Nb diffusion in bulk Ir was studied in r²SCAN (remark: this method missed its lab check), where its migration energy of the Nb–vacancy pair on Ir sites equals 2.81 eV.